DFT results

We ran HSE on V₃B₂ (P4/mbm) (relaxed using the r2SCAN functional) and found that its product of bulk resistivity and electron mean free path for current along a, with constant mean free path is 19.7 ×10⁻¹⁶ Ω m², its ρ₀λ product along c (constant mean free path approximation) is 10.5 ×10⁻¹⁶ Ω m² and its ratio λ/⟨σ⟩ of mean free path to direction-averaged conductivity (constant λ) is 15.2 ×10⁻¹⁶ Ω m². We ran HSE06 ΔSCF on r²SCAN+rVV10 geometries on a Cl atom (bonded to Ta; accepting an H bond from N; one of 4 alike) of intact adsorbed TaCl5 on β-Si₃N₄(0001) surface with 6.0 NH₂ and 6.0 NH groups per nm² (adsorbate coverage of 0.67 per nm²) (remark: not checked against measurements; a bond of the surface opens) and found that its ΔBE(Cl 2p3/2) vs. Cl bonded to Ta at 2.27 Å in TaCl₅(g) is -4.27 eV. We ran B2GP-PLYP-D3(BJ)//ωB97X-D3(BJ) on the gas-phase dissociative ionization e⁻ + AcOtBu → (CH3)3COC(O)CH2 + H⁺ + 2 e⁻ (parent molecule: tert-butyl acetate) (remark: this method's mean absolute error is over its lab check's limit) and found that its thermochemical threshold at 0 K is 17.69 eV. When HCOO adsorbed on Rh(111) with an Cl precoverage of 6.0 nm⁻² (periodic surface cell of 1.01 square nanometres) is calculated with rev-vdW-DF2 (remark: this method missed its lab check on clean surfaces), the reaction energy to form it from the gases H₂O, CH₄ and H₂ is 1.42 eV and the adsorption energy difference from the bare surface (positive if weaker) is 0.29 eV. When the reaction Ni(CH2CHCH)(Cp)* → Ni(Cp)* + CH2CHCH* on Al/Ni-terminated NiAl(110) is calculated with rev-vdW-DF2 (remark: this method missed its lab check), the forward activation barrier from the adsorbed reactant is 0.07 eV. When an extra Li atom in amorphous ZrSiO4 (charge +1, Fermi level at mid-gap, mean over cells' lowest sites) is calculated with HSE06 on r²SCAN geometries (remark: not checked against measurements; a learned potential made the glass), the E_sol vs. isolated Li atom is -4.61 eV. We ran optB88-vdW//rev-vdW-DF2 on the dissociation of adsorbed CH₃CH₂CH into adsorbed CH₃CH₂C and H on Si/Ti-terminated C54 TiSi₂(131) (a < b < c setting) (remark: not checked against measurements) and found that its reaction energy with each species adsorbed separately is 0.22 eV. When the reaction O-H* + RuCp2 → O-Ru(C5H5)* + CpH (RuCp2 = bis(cyclopentadienyl)ruthenium) at a full inhibitor layer of bis(dimethylamino)dimethylsilane (bound by SiMe2(NMe2)2 + H* → SiC4H12N* + C2H7N; 0.7 per nm²) on methylated a-SiO₂ representing SiOCH, with surface densities of 2.8 nm⁻² for Si-CH₃ and 1.4 nm⁻² for OH (A = 1.45 nm², P = 10 Pa) is calculated with transition-state theory on ωB97M-V//r²SCAN+rVV10 (remark: not checked against measurements; one patch of a glass that a learned potential made; the slab may have a lower form; with estimated vibrations), the Arrhenius activation energy at 250 °C, relative to the adsorbed state is 2.74 eV, the log10 of the first-order rate constant for reaction of the adsorbed species, in s⁻¹, at 250 °C is -14.3, the log10(k_−1/s⁻¹) for the reverse step at 250 °C is 6.0, the Arrhenius desorption energy E_des of the gaseous product, T = 250 °C is 1.22 eV, the common logarithm of k_des in s⁻¹ for the volatile product at 250 °C is 6.8 and the log10 of the reaction probability at 250 °C is -25.1. When the reaction H2* + Br* → HBr* + H* on Al-terminated γ-TiAl(110) is calculated with harmonic transition-state theory on rev-vdW-DF2 (remark: this method missed its lab check on barriers; only an estimate, as no saddle converged), the log10 of the forward rate constant in site⁻¹ s⁻¹ at 200 °C and unit coverages is -5.1, the log10 of the forward rate constant in site⁻¹ s⁻¹ at 300 °C and unit coverages is -2.3, the log10 of the forward rate constant in site⁻¹ s⁻¹ at 400 °C and unit coverages is -0.4 and the log10 of the reverse rate constant in s⁻¹ at 300 °C, per site at unit coverages is 5.4. We ran r²SCAN with HSE06 band edges on an Ag interstitial (Agᵢ) in sinoite (disilicon dinitride oxide) (chemical potentials referenced to the elemental phases) (remark: a lower state may be missing; not checked against measurements) and found that its E_form (EF at midgap) is 2.51 eV and its equilibrium charge state for a mid-gap Fermi level is 1 e. When B diffusion into the Co/Si-terminated CoSi(100) surface (1.3 B atoms per nm², from the lowest-energy adsorption site to the lowest-energy subsurface site at depth ≤ 2.15 Å) is calculated with rev-vdW-DF2 + harmonic transition-state theory (remark: not checked against measurements; run without spin, though it may be magnetic), the decimal logarithm of the rate constant k in reciprocal seconds at 200 °C is 6.1, the decimal logarithm of the rate constant k in reciprocal seconds at 300 °C is 7.3 and the decimal logarithm of the rate constant k in reciprocal seconds at 400 °C is 8.1. When an O atom (bonded to 1 In, 1 Ga and 1 Zn; 2.87 Å from the defect) at an O vacancy holding one H (charge +1; as H on metal; the missing O was bonded to 1 In and 2 Ga; nearest metals In at 2.0 Å, Ga at 2.7 Å, Ga at 2.9 Å, Zn at 3.2 Å and Zn at 3.3 Å) in amorphous InGaZnO4 of low density (4.75 g/cm³) is calculated with r²SCAN (remark: such values missed their lab check; a learned potential made the glass; includes a lasting rearrangement of the glass), the C_Q(¹⁷O) is 5.25 MHz and the EFG tensor asymmetry is 0.31. When a substitutional Ni impurity at the Ge site (Ni_Ge) in alpha-germanium telluride is calculated with HSE, the dNN(Ni–Te) at q = 0 is 2.68 Å, the displacement of Ni from the lattice site in charge state 0 is 0.03 Å, the dNN(Ni–Ge) at q = -2 is 2.40 Å and the displacement of Ni from the lattice site in charge state -2 is 2.73 Å. When the reaction H* + H* → H2(g) (recombinative desorption) at an atom of a step's edge and a top atom bonded to it (Si-H and C-H) on H-covered 4H-SiC(000-1) with bilayer steps (2.62 nm² cell) is calculated with ωB97M-V//r²SCAN+rVV10 (remark: not checked against measurements), the ΔE_rxn (separated products) is 3.06 eV, the ΔE_rxn (adsorbed products, before desorption) is 2.94 eV and the energy cost of desorbing the gaseous product from the surface is 0.12 eV. When Ge-H bond cleavage in Ge(SiH₃)₂F-H (SiGe cluster model) by aqueous HF₂⁻ (3 more waters included explicitly, 1 mol dm⁻³ etchant, proceeds directly with no adduct) is calculated with ωB97M-V/SMD//B3LYP-D4 (remark: this method missed its lab check; ωB97M-V's barriers for Ge and SiGe are far above those from measured etch rates), the gas-phase electronic contribution to the activation free energy at 25 °C is 12.3 kJ/mol, the continuum solvation correction ΔΔG_solv to the free-energy barrier at 25 °C is 53.7 kJ/mol, the ΔZPVE term in ΔG‡ (25 °C) is -1.0 kJ/mol, the thermal enthalpy term in the activation free energy at 25 °C is 3.5 kJ/mol and the entropy correction (-TΔS) to the Gibbs activation energy at 25 °C is 46.7 kJ/mol. We ran rev-vdW-DF2//r²SCAN+rVV10 on the reaction MoF6 → MoF6* (between the inhibitors) at a full inhibitor layer of acetylacetone (enol) (bound by Hacac → C5H7O2* + ½ H2; 2.7 per nm²) on clean W(110) surface (1.48 nm² periodic slab model) (remark: not checked against measurements; the inhibitors move aside, over an unknown barrier; the top may be a constrained point on the way into the layer) and found that its ETS − E(separated reactants) is -0.26 eV. We ran B2GP-PLYP-D3(BJ)//ωB97X-D3(BJ) on gaseous SiBr3 (name: tribromosilyl radical) and found that its adiabatic IE is 7.57 eV. When the surface reaction Pt(CH₃)₂(CO)₂* → Pt(CH₂)(CH₃)(CO)₂* + H* on the Si-terminated PtSi(011) surface (axes b < a < c) is calculated with rev-vdW-DF2 (remark: the barrier may be too low, as DFT didn't follow the whole path; it probably has a faster way to split), the length of the breaking C-H bond in the transition state is 1.61 Å, the magnitude of the imaginary frequency at the transition state in the rigid-slab approximation is 871 1/cm, the net atomic Bader charges summed over the adsorbate in the transition state is -1.10 e and the ΔZPE‡ (forward) is -0.09 eV. When zinc blende GaN with Mg on 8.33% of the cation sites and Si on 8.33% of the cation sites (stress-free, one quasi-random Ga40Mg4Si4N48 cell) is calculated with r²SCAN+rVV10, the effective number of nearest neighbors of Ga is 4.0, the mean bond length around Ga is 1.942 Å, the effective number of nearest neighbors of Si is 3.9, the mean bond length around Si is 1.774 Å, the effective number of nearest neighbors of Mg is 4.0 and the mean bond length around Mg is 2.028 Å. We ran r²SCAN on wurtzite AlN with Lu on 16.7% of the cation sites ((0001) film at 0% biaxial strain, one quasi-random Al40Lu8N48 cell) (remark: not checked against measurements) and found that its lattice parameter a is 3.211 Å and its cell length c is 5.056 Å. When the gas-phase dissociation GeMeI2 → GeI2 + CH3 is calculated with PBE0-D3(BJ)//ωB97X-D3(BJ) (remark: not checked against measurements), the BDE(0 K) is 1.46 eV. We ran HSE06 (partly with r²SCAN force constants) + T-matrix and Boltzmann transport on a substitutional P impurity at the O site (P_O) in wurtzite zinc oxide (P6₃mc) ([defect] = 1×10²⁰ cm⁻³, q = -1, ignoring scattering from mobile carriers) (remark: the same calculation in r2SCAN missed its lab check on dopants that give free carriers; the defect's scattering is probably a little low; the change in the bonds probably reaches beyond the atoms calculated) and found that its defect contribution to the mean phonon scattering rate at 1.5 THz is 3.8 ns⁻¹, its defect contribution to the mean phonon scattering rate at 2 THz is 22 ns⁻¹, its defect contribution to the mean phonon scattering rate at 3 THz is 55 ns⁻¹ and its defect contribution to the mean phonon scattering rate at 4 THz is 52 ns⁻¹. We ran GGA-PBEsol on a single adatom of Cu on Ta(110) with one quarter of its top-layer sites taken by Pt (remark: not checked against measurements; the added element's arrangement is assumed) and found that its surface migration energy by the hopping mechanism, easiest direction is 0.493 eV. When zinc blende Al0.67Sc0.33N with La on 4.17% of the cation sites (stress-free, one quasi-random Al30Sc16La2N48 cell) is calculated with r²SCAN+rVV10, the effective number of nearest neighbors of Al is 4.0, the mean bond length around Al is 1.917 Å, the effective number of nearest neighbors of Sc is 4.0, the mean bond length around Sc is 2.079 Å, the effective number of nearest neighbors of La is 4.0 and the mean bond length around La is 2.312 Å. We ran rev-vdW-DF2 on CO(ads) on Ru(101̄1) (periodic surface cell of 0.93 square nanometres) and found that its work function at a coverage of 1.1 per nm² is 5.56 eV, its adsorbate Bader charge, averaged over the adlayer, at 1.1 adsorbates/nm² is -0.57 e, its work function at a coverage of 4.3 per nm² is 6.02 eV, its adsorbate Bader charge, averaged over the adlayer, at 4.3 adsorbates/nm² is -0.24 e, its work function at a coverage of 7.6 per nm² is 6.55 eV and its adsorbate Bader charge, averaged over the adlayer, at 7.6 adsorbates/nm² is -0.28 e. We ran HSE on a Si vacancy near the interface of SiO₂ on the (0001) and (000-1) faces of 4H-SiC (in 4H-SiC, 6.4 Å from C-face SiO₂/4H-SiC(0001̄) interface 2, site coordinated by 4 C) (remark: one site in one model) and found that its net spin moment of the cell at charge -4 is 0.00 μ_B and its minimum C–C distance across the vacancy (q = -4) is 3.40 Å. We ran HSE06 on r²SCAN geometries on an O atom (neighbours Zn at 1.86 Å (which has 4 O), Zn at 1.89 Å (4 O), In at 2.05 Å (3 O); 3.53 Å from the defect) at an O vacancy (charge +1; the missing O was bonded to 2 In and 2 Zn; nearest metals In at 2.0 Å, Zn at 2.1 Å, In at 2.2 Å, Zn at 2.6 Å and Ga at 3.6 Å) in amorphous In-Ga-Zn oxide (In:Ga:Zn = 5:1:6) (remark: a learned potential made the glass; this form is never the stable one in HSE06) and found that its s-like net spin within the atom's PAW radius is 0.003 electrons and its α minus β p-electron population in the atom's PAW sphere is 0.046 electrons. When O vacancy near the amorphous Al₂O₃/amorphous InGa₃Zn₂O₈ interface (2.3 Å into the amorphous InGa3Zn2O8 from interface 2, total charge +2, reaction: H in the O vacancy + H on a nearby anion → the vacancy + H2) is calculated with HISS (remark: one path at one site in one model; the H2 is bound to the site; may include a change elsewhere in the stack; the end is hardly a minimum; the reactants have a lower arrangement; not checked against measurements), the reaction energy, ΔE is 1.51 eV. We ran r²SCAN with HSE06 band edges on a substitutional As impurity at the Mg site (As_Mg) in magnesium aluminate spinel (Fd3̄m) (under the most favourable growth conditions for the dopant, Δμ_As = 0 eV and Δμ_Mg = -4.07 eV relative to the elemental phases) (remark: an unsure finite-size correction; not checked against measurements) and found that its defect formation energy ΔHD,q (q = +3, EF = EV) is -6.49 eV. We ran r²SCAN on a substitutional Zn impurity at the C site (Zn_C) in TaC (tantalum carbide) (Fm3̄m) (chemical-potential range limited by precipitation of the pure elements or by vacancies forming spontaneously, without other compounds as competing phases) (remark: not checked against measurements) and found that its dissolution energy of Zn from bulk Zn (Ta-rich) is 3.71 eV and its dissolution energy of Zn from bulk Zn (C-rich) is 4.34 eV. We ran HSE06 ΔSCF on r²SCAN geometries on a Ga atom (with a share of the trapped electrons; neighbours O at 1.83, 1.86 and 1.92 Å; nearest metal Ga at 2.40 Å; 1.61 Å from the defect) at an O vacancy holding one H (charge -1; as H on metal; the missing O was bonded to 3 Ga; nearest metals Ga at 1.6 Å, Ga at 1.8 Å, Ga at 2.1 Å, Ga at 3.4 Å and Ga at 3.6 Å) in amorphous In-Ga-Zn oxide (In:Ga:Zn = 1:3:2) (remark: not checked against measurements; a learned potential made the glass; metals trap two of the electrons, and in HSE06 such forms are almost never as stable as charge +1; without the cell's charged background, about 0.2 eV higher per unit of positive charge) and found that its core-electron binding energy shift ΔCEBE of Ga 2p from the Ga mean in the defect-free film is -1.02 eV. When the reaction O-H* + MoO2Cl2 → O-MoO2Cl* + HCl at a full inhibitor layer of butyltrihydroxysilane (bound by Si(nBu)(OH)3 + OH* → SiC4H11O3* + H2O; 3.6 per nm²) on amorphous Al₂O₃ surface bearing 7.2 OH groups per nm² (A = 1.11 nm², P = 10 Pa) is calculated with transition-state theory on r²SCAN+rVV10 (remark: not checked against measurements; from a constrained structure, not a true saddle; one patch of a glass that a learned potential made; the slab has a lower form; with estimated vibrations), the log₁₀ of the Arrhenius prefactor for the surface reaction starting from the adsorbed state, in s⁻¹, at 400 °C is 13.2 and the log10 of the first-order rate constant for reaction of the adsorbed species, in s⁻¹, at 400 °C is 4.7.